Calculations on an O atom (of a hydroxyl; neighbours Ga at 2.00 Å (which has 5 O), In at 2.19 Å (5 O), In at 2.40 Å (6 O); H at 0.986 Å; 0.99 Å from the defect) at interstitial H (charge +1; as a hydroxyl; nearest metals Ga at 2.5 Å, In at 2.6 Å, Ga at 2.6 Å, In at 2.7 Å and In at 2.9 Å) in indium gallium oxide (amorphous, 1 In per 2 Ga) with HSE06 ΔSCF on r2SCAN geometries (remark: a learned potential made the glass; without the cell's charged background, about 0.2 eV higher per unit of positive charge) yield an O 1s core-level binding energy shift relative to the O average in the defect-free film of 1.71 eV.
Calculations on an O atom (bonded to 2 Si at 1.66 to 1.67 Å with an angle of 166°; 3.3 Å from the defect's centre; 2.8 Å into the amorphous SiO2 from the Si0.75Ge0.25/SiO2 interface at the channel's lower face) at a Si dangling bond (backed by two Ge and one Si) with Sb in place of the Si (charge 0; 0.2 Å into the Si0.75Ge0.25 from the Si0.75Ge0.25/SiO2 interface at the channel's lower face) in a stack of HfO₂/SiO₂ on strained Si₀.₇₅Ge₀.₂₅(001) lattice-matched in plane to Si with r2SCAN ΔSCF on HSE06 geometries (remark: atoms' shifts narrowly missed their lab check; one small model of the interface; the alloy is an ordered stand-in) yield an O 1s binding energy shift with respect to the average peak position within the amorphous SiO₂ on top of the channel without the defect of 0.35 eV.
With r2SCAN ΔSCF, we obtain for an O atom (bonded to 1 Hf at 2.09 Å and 3 Ti at 2.12 to 2.19 Å; 1.3 Å outside the electrode's outer plane) in a stack of amorphous HfO2 between TiN(111) electrodes with 5.2 more O per nm² (remark: atoms' shifts narrowly missed their lab check; one small model of the interface; the stack has a lower, rebuilt form; the shift's zero is unsure by a few tenths of an eV) a core-level shift (CLS) of O 1s from its mean binding energy in amorphous HfO₂ between 3 and 5.5 Å from the metal of -0.51 eV.
Calculations on an O atom (of a hydroxyl; neighbours Ga at 1.95 Å (which has 5 O), In at 2.18 Å (6 O), In at 2.51 Å (5 O); H at 0.982 Å; 0.98 Å from the defect) at interstitial H (charge -1; as a hydroxyl; nearest metals Ga at 2.5 Å, In at 2.6 Å, In at 2.7 Å, In at 3.0 Å and In at 3.2 Å) in a-In–Ga–Zn–O with cation ratio In:Ga:Zn = 2:3:1 with HSE06 ΔSCF on r2SCAN geometries (remark: a learned potential made the glass; it may ionize in a larger cell; metals trap two of the electrons, and in HSE06 such forms are almost never as stable as charge +1; without the cell's charged background, about 0.2 eV higher per unit of positive charge) yield an O 1s core-level binding energy shift relative to the O average in the defect-free film of 1.41 eV.
Calculations on an O atom (neighbours Zn at 1.98 Å (which has 4 O), Zn at 1.98 Å (4 O), In at 2.18 Å (6 O), In at 2.18 Å (6 O)) in amorphous In-Zn oxide (In:Zn = 1:5) (defect-free, quenched sample 3) with HSE06 ΔSCF on r2SCAN geometries (remark: not checked against measurements; a learned potential made the glass) yield an O 1s core-level binding energy shift relative to the O average in the defect-free film of 0.04 eV.
With r2SCAN ΔSCF, we obtain for a defect pair of substitutional Si on the Hf site and substitutional Ti on the Hf site in monoclinic HfO₂ (#14) (charge 0, atom: O with 1 Si at 1.69 Å and 2 Hf at 2.31 to 2.37 Å, 1.7 Å from the defect) (remark: such values missed their lab check) an O 1s BE shift referenced to the same crystallographic site in the pristine host of 0.21 eV, an O 1s core-level binding energy shift relative to the average over O sites in the perfect crystal of 0.46 eV, an initial-state term of ΔE_B(O 1s) (defective minus perfect crystal, same site) of 0.04 eV and a ΔE_B(O 1s) due to final-state effects (vs. the same site in the pristine host) of 0.17 eV.
With HSE06 ΔSCF on r2SCAN+rVV10 geometries, we obtain for an O atom (bonded to C, and to Si of the surface; O-C 1.34 Å, O-surface Si 1.65 Å) of intact adsorbed dicobalt hexacarbonyl tert-butylacetylene on bare β-Si3N4(0001) (coverage 0.67 per nm²) (remark: not checked against measurements; the surface is metastable, as it has a lower form; partly dissociated, with a bond stretched by over 18%; at best metastable, as a reacted form is lower; a bond of the surface opens) a core-level O 1s binding-energy shift (relative to O bonded to C in gaseous CCTBA) of -1.09 eV.
With PBEsol ΔSCF on r2SCAN+rVV10 geometries, we obtain for an O atom (in Cl2MoO; bonded to Mo, and to Si and Ti of the surface) of reacted MoOCl4 (split into Cl2Mo (on Si and Ti), O (on Si and Ti) and 2 × Cl (on Ti)) on bare C54-TiSi2(001) (coverage 0.64 per nm²) (remark: not checked against measurements; the thin slab distorts; the surface is metastable, as it has a lower form; other products may be lower) a BE(O 1s) + Φ(adsorbate-free surface) − BE(O 1s, O bonded to Mo in MoOCl₄ gas) of -4.82 eV.
With HSE06 ΔSCF on r2SCAN geometries, we obtain for an O atom (neighbours Ga at 1.84 Å (which has 4 O), Ga at 1.86 Å (4 O), Ga at 1.87 Å (3 O); 2.72 Å from the defect) at interstitial H (charge -1; as H on metal; nearest metals Ga at 1.5 Å, Ga at 2.6 Å, Ga at 2.6 Å, Ga at 2.7 Å and Ga at 3.4 Å) in amorphous Ga₂O₃ (a-Ga₂O₃) (remark: not checked against measurements; a learned potential made the glass; usually not the lowest form at this charge; without the cell's charged background, about 0.2 eV higher per unit of positive charge) an O 1s core-level binding energy shift relative to the O average in the defect-free film of 0.08 eV.
Calculations on a defect pair of substitutional La on the Al site and substitutional Y on the Al site in alpha-Al₂O₃ (charge 0, atom: O with 2 Al at 1.80 to 1.92 Å, 1 La at 2.15 Å and 1 Y at 2.22 Å, 2.1 Å from the defect) with HSE06 ΔSCF on r2SCAN geometries (remark: such values missed their lab check) yield an O 1s core-level shift relative to the perfect crystal of -0.91 eV.
With HSE06 ΔSCF on r2SCAN geometries, we obtain for an O atom (neighbours In at 2.10 Å (which has 4 O), In at 2.11 Å (5 O), In at 2.11 Å (5 O); 2.68 Å from the defect) at an O vacancy holding one H (charge -1; as H on metal; the missing O was bonded to 4 In; nearest metals In at 1.8 Å, In at 2.1 Å, In at 2.5 Å, In at 2.5 Å and Ga at 3.4 Å) in a-In–Ga–Zn–O with cation ratio In:Ga:Zn = 4:1:1 (remark: not checked against measurements; a learned potential made the glass; it may ionize in a larger cell; metals trap two of the electrons, and in HSE06 such forms are almost never as stable as charge +1; without the cell's charged background, about 0.2 eV higher per unit of positive charge) an O 1s core-level binding energy shift relative to the O average in the defect-free film of -0.39 eV.
With r2SCAN ΔSCF on HSE06 geometries, we obtain for an O atom (bonded to 2 Zn at 1.97 to 2.29 Å and 2 In at 2.14 to 2.21 Å; 2.6 Å from the defect's centre; 3.2 Å into the amorphous In3GaZn2O8 from the interface) at an O vacancy (charge 0; 5.2 Å into the amorphous In3GaZn2O8 from the interface) in a stack of amorphous Al₂O₃/amorphous In₃GaZn₂O₈ heterostructure (remark: atoms' shifts narrowly missed their lab check; one small model of the interface) an E_B − ⟨E_B⟩ for O 1s (average taken inside the amorphous In₃GaZn₂O₈ without the defect) of -0.24 eV.
Calculations on an O atom (neighbours Ga at 1.91 Å (which has 5 O), In at 2.12 Å (6 O), In at 2.22 Å (6 O), In at 2.45 Å (6 O)) in a-In–Ga–Zn–O with cation ratio In:Ga:Zn = 3:2:1 (melt-quench model no. 7, without defects) with LAK ΔSCF on r2SCAN geometries (remark: not checked against measurements; a learned potential made the glass) yield an O 1s core-level binding energy shift relative to the O average in the defect-free film of -0.18 eV.
With PBEsol ΔSCF on HSE06 geometries, we obtain for an O atom (bonded to 2 Ge at 1.74 to 1.77 Å with an angle of 128°; 3.2 Å from the defect's centre; 0.6 Å into the amorphous GeO2 from the interface) at a Ge dangling bond (backed by three Ge) with added F (charge 0; 0.7 Å into the Ge from the interface) in a stack of GeO₂/Ge(001) structure after nitridation (remark: atoms' shifts narrowly missed their lab check; one small model of the interface) an E_B − ⟨E_B⟩ for O 1s (average taken inside the amorphous GeO₂ without the defect) of -0.91 eV, an initial-state O 1s CLS vs. the mean line of the defect-free a-GeO₂ interior of -0.30 eV and a screening contribution to the O 1s binding-energy shift with respect to the average inside the a-GeO₂ without the defect of -0.61 eV.
With r2SCAN ΔSCF on HSE06+D3(BJ) geometries, we obtain for an O atom (bonded to 1 O at 1.44 Å and 1 Hf at 2.02 Å with an angle of 107°; 0.0 Å from the defect's centre; 2.5 Å into the amorphous HfO2 from the interface) at an O dangling bond (backed by one Hf) (charge +1; 2.5 Å into the amorphous HfO2 from the interface) in a stack of amorphous HfO2 on monolayer WS2 (remark: atoms' shifts narrowly missed their lab check; one small model of the interface; atoms move off their sites) an E_B − ⟨E_B⟩ for O 1s (average taken inside the amorphous HfO₂ without the defect) of 1.72 eV.
Calculations on an O atom (neighbours Ga at 1.82 Å (which has 4 O), Ga at 1.89 Å (4 O), Ga at 1.91 Å (4 O); 2.5 Å from the defect) at an O vacancy (charge +2; the missing O was bonded to 2 Ga and 2 Zn; nearest metals Zn at 2.1 Å, Ga at 2.2 Å, Ga at 2.5 Å, Zn at 2.6 Å and Zn at 3.1 Å) in amorphous Ga-Zn oxide (Ga:Zn = 1:2) with HSE06 ΔSCF on r2SCAN geometries (remark: not checked against measurements; a learned potential made the glass; includes a lasting rearrangement of the glass; without the cell's charged background, about 0.2 eV higher per unit of positive charge) yield an O 1s core-level binding energy shift relative to the O average in the defect-free film of 1.08 eV.
Calculations on a defect pair of substitutional Sr on the Zr site and substitutional Ti on the Zr site in monoclinic ZrO₂ (charge -2, atom: O with 1 Ti at 1.78 Å, 1 Zr at 2.15 Å and 1 Sr at 2.38 Å, 1.8 Å from the defect) with HSE06 ΔSCF on r2SCAN geometries (remark: such values missed their lab check) yield an O 1s BE shift referenced to the same crystallographic site in the pristine host of -0.40 eV and an O 1s core-level binding energy shift relative to the average over O sites in the perfect crystal of -0.65 eV.
Calculations on an O atom (bonded to 2 Si of the surface) of adsorbed atomic O on Si₀.₅Ge₀.₅(100)-p(2×2) (clean, asymmetric-dimer model) (adsorbed at an areal density of 0.82/nm²) with r2SCAN ΔSCF on r2SCAN+rVV10 geometries (remark: not checked against measurements; one random arrangement of the alloy; a bond of the surface opens) yield an O 1s XPS peak shift in binding energy, referenced to O with 2 bonded H neighbours in H₂O vapour of -3.78 eV, an O 1s BE shift, initial-state part (reference: O bonded to 2 H in gas-phase H₂O) of 0.83 eV and a screening contribution to the O 1s binding energy shift with respect to O bound to 2 H atoms in gaseous H₂O of -4.61 eV.
Calculations on Al on Sc's site next to Zr on Sc's site in cubic Sc2O3 (Ia-3) (charge +1, on the Sc site with 6 O at 2.12 Å and the Sc site with 6 O at 2.08 to 2.16 Å, atom: O with 1 Al at 2.01 Å, 1 Zr at 2.08 Å and 2 Sc at 2.20 Å, 2.0 Å from the defect) with PBEsol ΔSCF on r2SCAN geometries (remark: such values missed their lab check) yield an O 1s core-level shift relative to the perfect crystal of 0.53 eV.
Calculations on an O atom (bonded to 2 Al at 1.77 to 1.87 Å and 1 W at 2.53 Å; bonded to the added W; 4.6 Å into the amorphous Al2O3 from the electrode's outer plane) at W on Al's site (2.4 Å into the amorphous Al2O3 from the electrode's outer plane) in a stack of amorphous Al₂O₃ layer between (110)-oriented tungsten electrodes with an additional 6.2 oxygen atoms per square nanometre with PBEsol ΔSCF on r2SCAN geometries (remark: atoms' shifts narrowly missed their lab check; one small model of the interface; the stack has a lower, rebuilt form; includes a wider rearrangement of the stack) yield a ΔBE (O 1s, same atom, with defect minus without) of -2.00 eV, a contribution of initial-state effects to the oxygen 1s XPS shift compared with the same atom without the defect of -1.59 eV and a final-state term of ΔE_B(O 1s) relative to the same atom in the defect-free model of -0.41 eV.
Calculations on an O atom (bonded to C; O-C 1.15 Å) of intact adsorbed Mo(CO)6 on clean hexagonal La₂O₃(0001) (adsorbed at an areal density of 0.83/nm²) with PBEsol ΔSCF on r2SCAN+rVV10 geometries (remark: its lab check passed, but had no case like this; the substrate's O line converged slowly; a bond of the surface opens; a little less sure, as it converged slowly) yield a ΔBE(O 1s) vs. the substrate peak of 3.91 eV.
With LAK ΔSCF on r2SCAN geometries, we obtain for an O atom (neighbours Ga at 1.82 Å (which has 4 O), Ga at 1.82 Å (4 O), Zn at 2.39 Å (5 O); 2.96 Å from the defect) at interstitial H (charge -1; as H on metal; nearest metals Ga at 1.5 Å, Ga at 2.5 Å, Ga at 2.8 Å, Ga at 3.0 Å and Ga at 3.1 Å) in gallium zinc oxide (amorphous, 2 Ga per 1 Zn) (remark: not checked against measurements; a learned potential made the glass; usually not the lowest form at this charge; without the cell's charged background, about 0.2 eV higher per unit of positive charge) an O 1s core-level binding energy shift relative to the O average in the defect-free film of -0.60 eV.
With PBEsol ΔSCF on HSE06 geometries, we obtain for an O atom (bonded to 2 Hf at 1.91 to 1.95 Å with an angle of 141°; 5.1 Å from the defect's centre; 1.0 Å into the monoclinic HfO2 from the interface) at interstitial H (charge -1; 4.2 Å into the monoclinic HfO2 from the interface) in a stack of layer of (001)-oriented m-HfO₂ with an amorphous SiO₂ underlayer (remark: atoms' shifts narrowly missed their lab check; one small model of the interface) a shift in the oxygen 1s binding energy from its average in the interior of the monoclinic HfO₂ in the structure without the defect of -0.68 eV, an initial-state contribution to the O 1s core-level shift relative to the average line inside defect-free monoclinic HfO₂ of -0.78 eV and a final-state relaxation contribution to the O 1s BE shift relative to the average for atoms inside pristine monoclinic HfO₂ of 0.10 eV.
With LAK ΔSCF on r2SCAN geometries, we obtain for an O atom (neighbours Ga at 2.04 Å (which has 5 O), In at 2.15 Å (6 O), In at 2.18 Å (6 O), In at 2.22 Å (6 O)) in indium gallium oxide (amorphous, 3 In per 1 Ga) (melt-quench model no. 5, without defects) (remark: not checked against measurements; a learned potential made the glass) an O 1s core-level binding energy shift relative to the O average in the defect-free film of 0.22 eV.
With HSE06 ΔSCF, we obtain for an O atom (bonded to 2 Si at 1.62 to 1.63 Å with an angle of 129°; 4.1 Å from the defect's centre; 2.1 Å into the amorphous SiO2 from the interface) at an O dangling bond (backed by one Si) with added CH3 (charge 0; 4.8 Å into the amorphous SiO2 from the interface) in a stack of SiO₂/Si(001) interface (remark: atoms' shifts narrowly missed their lab check; one small model of the interface) a ΔBE (O 1s, same atom, with defect minus without) of -0.33 eV.
Calculations on an O atom (bonded to 1 Hf at 2.07 Å and 3 Ti at 2.09 to 2.34 Å; 2.9 Å from the defect's centre; 1.3 Å outside the electrode's outer plane that the polarization points towards) at Cl on N's site (0.9 Å into the electrode from the electrode's outer plane that the polarization points towards) in a stack of TiN(111)/Hf₀.₅Zr₀.₅O₂ (orthorhombic)/TiN(111) + 5.6 O/nm² with LAK ΔSCF on r2SCAN geometries (remark: atoms' shifts narrowly missed their lab check; one small model of the interface; the oxide has a head-to-head domain wall; the shift's zero is unsure by a few tenths of an eV) yield an O 1s XPS shift relative to the mean line of pristine orthorhombic-phase Hf₀.₅Zr₀.₅O₂, 3 to 5.5 Å from the metal of -0.36 eV.
With r2SCAN ΔSCF, we obtain for the O atom (of those within 4 Å) whose 1s level changes most at an O vacancy (charge 0) in indium zinc oxide (amorphous, 1 In per 2 Zn) (remark: not checked against measurements; a learned potential made the glass; some sites may ionize in a larger cell; some sites aren't minima in HSE06; some sites include a lasting rearrangement of the glass) a mean O 1s binding-energy shift of the 9 sites coordinated by 1 In and 3 Zn, referenced to the mean for O in the defect-free film of -0.03 eV.
With r2SCAN ΔSCF on r2SCAN+rVV10 geometries, we obtain for an O atom (in C6H15O3Ti; bonded to C and Ti, and to Ti of the surface) of the adsorbed product of the step O-H* + Ti(OEt)4 → O-Ti(OEt)3* + EtOH on hydroxylated anatase TiO₂ (001) facet with 4.7 singly coordinated OH groups per nm² (adsorbed at an areal density of 0.78/nm²) (remark: not checked against measurements; the real surface's full reconstruction is left out; the product may have lower forms) a core-level O 1s binding-energy shift (relative to O bonded to C and Ti in gaseous Ti(OEt)4) of 0.44 eV, an initial-state part of the O 1s shift (relative to O bonded to C and Ti in gaseous Ti(OEt)4) of 1.78 eV and a final-state (screening) part of the O 1s shift (relative to O bonded to C and Ti in gaseous Ti(OEt)4) of -1.34 eV.
Calculations on an added O atom (bonded to 6 Ti at 2.06 to 2.15 Å; 2.0 Å into the electrode from the electrode's outer plane) at O on C's site (2.0 Å into the electrode from the electrode's outer plane) in a stack of amorphous HfO₂ film with Ti₃AlC(001) top and bottom electrodes with PBEsol ΔSCF on r2SCAN geometries (remark: atoms' shifts narrowly missed their lab check; one small model of the interface; the stack's own moments are left out; the shift's zero is unsure by a few tenths of an eV; includes this model's interface dipole) yield a ΔE_B(O 1s) relative to the mean E_B 3 to 5.5 Å from the metal in amorphous HfO₂ without the defect of 0.97 eV, an initial-state term of ΔE_B(O 1s) relative to the mean E_B at 3–5.5 Å from the metal in defect-free amorphous HfO₂ of 1.55 eV and a final-state (screening) contribution to the O 1s binding-energy shift with respect to the mean peak position 3–5.5 Å from the metal in amorphous HfO₂ without the defect of -0.58 eV.
With HSE06 ΔSCF, we obtain for an O atom (bonded to 1 Ga at 1.84 Å and 3 Zn at 2.01 to 2.13 Å; 3.0 Å from the defect's centre; 4.0 Å into the amorphous InGaZn4O7 from the interface) at an O vacancy with added 2 F (charge 0; 1.3 Å into the amorphous InGaZn4O7 from the interface) in a stack of amorphous HfO2 on amorphous InGaZn4O7 (remark: atoms' shifts narrowly missed their lab check; one small model of the interface) a ΔBE (O 1s, same atom, with defect minus without) of -0.39 eV.
Calculations on an O atom (in C4MoO4; bonded to C, and to 3 Ti of the surface; one of 3 alike) of reacted Mo(CO)6 (split into C4MoO4 (on Ti), C (on Ti), O (on Ti) and CO (on Ti)) on Ti(0001) (clean surface) (adsorbed at an areal density of 0.84/nm²) with RPBE ΔSCF on r2SCAN+rVV10 geometries (remark: not checked against measurements; other products may be lower) yield an O 1s XPS chemical shift (work function of the adsorbate-free surface added) from O bound to C in gas-phase molybdenum hexacarbonyl of -3.17 eV.
With HSE06 ΔSCF, we obtain for an O atom (bonded to 3 Al at 1.74 to 1.96 Å; 2.8 Å from the defect's centre; 2.2 Å into the amorphous Al2O3 from the interface) at an O vacancy with added S (charge 0; 0.1 Å into the amorphous Al2O3 from the interface) in a stack of amorphous Al₂O₃/amorphous InGaZn₄O₇ heterostructure (remark: atoms' shifts narrowly missed their lab check; one small model of the interface; includes a wider rearrangement of the stack) a ΔBE (O 1s, same atom, with defect minus without) of -0.54 eV.